Simulation summary

crystal & symmetry & case & method & remark & result \\
\hline
LaRhGe & C2/m, no. 12 & - & PBEsol & - & enthalpy of formation -0.9 eV atom⁻¹ \\
Pt$_5$SnP & P4/mmm, no. 123 & $\mathrm{V_{Pt}}^{0}$ defect (11-fold site), 28-atom supercell & r2SCAN & - & maximum displacement of a host atom from its unrelaxed position 0.104 Å \\
BaMg2Sb2 & I4/mmm & neutral Ba vacancy, 45-atom cell, from the pure elements & LDA & doubtful: it includes the strain energy of another functional's geometry & formation energy 3.7 eV \\
Ru$_2$NiAl$_2$ & I4mm, no. 107 & - & PBEsol & - & C33 299.4 GPa; C44 133.8 GPa; ν$_H$ 0.302; longitudinal wave speed c$_L$ in a polycrystal 6.516 km s⁻¹; polycrystalline transverse sound velocity 3.471 km s⁻¹; Debye temperature from elastic wave velocities 495.0 K \\
Pd$_3$AgCu$_2$ & P4/mmm, no. 123 & $\mathrm{H_{i}}^{0}$ defect, 24-atom supercell & HISS & - & DOS near E$_F$ (about ±0.4 eV) 0.185 states/eV per atom \\
TaNbWCo$_9$ & C2, no. 5 & - & r2SCAN & - & DOS near E$_F$ (about ±0.4 eV) 0.763 states/eV per atom \\
Sr$_6$N$_2$OF$_3$(010) surface & C2/m, no. 12 & 11.1 Å thin film & MS1 & doubtful: the average over energy may be far from the value at the Fermi level itself, and can even change the other way & DOS near E$_F$ (about ±0.2 eV) 0.187 states/eV per atom \\
Zr$_2$Mo$_2$C$_3$ & R3m, no. 160 & - & HSE06 & - & DOS near E$_F$ (about ±0.4 eV) 0.443 states/eV per atom \\
In$_2$Te(001) surface & C2/m, no. 12 & 12.6 Å thin film & HSE06 & doubtful & WF 4.3 eV \\
CaAg$_2$Ge$_2$ & I4/mmm, no. 139 & $\mathrm{V_{Ag}}^{0}$ defect, 25-atom supercell & AM05 & - & DOS near E$_F$ (about ±0.4 eV) 0.364 states/eV per atom \\
ZrTi$_2$N & Cmmm, no. 65 & $\mathrm{V_{Zr}}^{0}$ defect, 36-atom supercell & r2SCAN+rVV10 & - & DOS near E$_F$ (about ±0.4 eV) 0.639 states/eV per atom \\
LaY$_4$Al$_2$(10$\bar{1}$1) surface & R$\bar{3}$m, no. 166 & 4.5 Å thin film & r2SCAN & - & mean nearest-neighbor separation 3.010 Å; vertical distance between the film's topmost and bottommost nuclei 3.866 Å; shortest interatomic distance 2.939 Å \\
alpha-ZrI2 & P21/m & - & r2SCAN+D3(BJ) & doubtful: the gap is so narrow that the bands may be inverted & hole eff. mass (directional harmonic avg.) 0.761 m_0 \\
ZrPdSi & Pnma, no. 62 & $\mathrm{Mn_{Pd}}$ defect, 1 in every 8 substituted & HSE06 & doubtful: the moment doesn't fit the electron count, so bands are partly filled on this k-mesh & calculated E$_{gap}$ (HOMO-LUMO) 0.000 eV; net magnetic moment of the simulation cell (spin only) 3.5 μB; largest single-site spin moment (m$_{max}$) 3.843 μB \\
RbHS & Cmcm, no. 63 & $\mathrm{H_{i}}^{0}$ defect, relative to the pure elements, supercell of 24 atoms & MS0 & doubtful: it includes the strain energy of another functional's geometry & formation energy 1.7 eV \\
TiCo4Ni & F-43m & - & PBEsol & - & cell parameter a 6.491 Å; ρ 8.314 g/cc; mean nearest-neighbor separation 2.418 Å; average distance between Ni and its 16 nearest neighbours 2.720 Å \\
CuGe$_2$As$_3$(010) surface & Cc, no. 9 & 17.8 Å thin film & r2SCAN & - & surface energy γ 0.7 J m-2 \\
DyBiV$_2$O$_8$ & I$\bar{4}$m2, no. 119 & - & TASK & - & net magnetic moment μ 0.4 Bohr magnetons per atom \\
In$_2$GaP$_3$ & Cm, no. 8 & $\mathrm{V_{Ga}}^{0}$ defect (site 1 of 2), relative to the pure elements, supercell of 36 atoms & PBEsol & - & formation energy 4.1 eV \\
MgCu2Zn10 & P-1 & neutral Cu vacancy, 26-atom cell, from the pure elements & PBEsol & - & formation energy 0.7 eV \\
InGa$_2$AlSe$_4$ & P3m1, no. 156 & $\mathrm{Hg_{Al}}$ defect (next to 1 In and 3 Se), 1 in every 6 substituted & LDA & doubtful: it includes the strain energy of another functional's geometry & ΔE$_{sub}$ 1.3 eV \\
Nb$_2$MoCo(110) surface & Fm$\bar{3}$m, no. 225 & 6.6 Å thin film & PBEsol & - & WF 4.6 eV \\
GeS & Amm2, no. 38 & $\mathrm{Sb_{Ge}}$ defect (4-fold site), 1 in every 12 substituted & r2SCAN+rVV10 & - & ΔE$_{sub}$ 0.5 eV \\
IrCo & - & (010)-cut slab, approximately 8 Å in thickness, {0001}-oriented in the parent hexagonal frame, ruthenium in place of the outermost cobalt & PBEsol & - & electron spin polarization in an energy window around E$_F$ -1.66 % \\
InAlAsSb & P3m1 & neutral Al-on-As antisite, 36-atom cell & LDA & doubtful & net magnetic moment of the simulation cell (spin only) 0.241 μB; largest single-site spin moment (m$_{max}$) 0.056 μB \\
Cu$_2$Ge & P4/nmm, no. 129 & - & r2SCAN & - & volume 14 Å³ per atom \\
Fr$_2$ScAgCl$_6$(110) surface & Fm$\bar{3}$m, no. 225 & 11.0 Å thin film & r2SCAN & - & EA 3.4 eV \\
IrSnSe4 & C2/m & sheet, 1 layer & HSE06+D3(BJ) & - & DOS near E$_F$ (about ±0.2 eV) 0.492 states/eV per atom \\
CaPt$_2$(10$\bar{1}$0) surface & P6$_3$/mmc, no. 194 & 13.9 Å thin film & PBEsol & - & calculated energy gap 0.0 eV \\
Sr$_2$Au$_3$Ga$_4$Bi & P$\bar{4}$m2, no. 115 & $\mathrm{V_{Au}}^{0}$ defect (8-fold site), relative to the pure elements, supercell of 30 atoms & r2SCAN+D4 & - & formation energy 0.6 eV \\
BiTeO3I & P21/c & neutral Te-on-I antisite, 24-atom cell & PBEsol+D3 & - & net magnetic moment of the simulation cell (spin only) 1 μB; largest single-site spin moment (m$_{max}$) 0.352 μB \\
Ti$_4$CuAl$_3$ & P4/mmm, no. 123 & $\mathrm{Ge_{Al}}$ defect (site 2 of 2), 1 in every 12 substituted & BEEF-vdW & doubtful: it includes the strain energy of another functional's geometry & ΔE$_{sub}$ -0.1 eV \\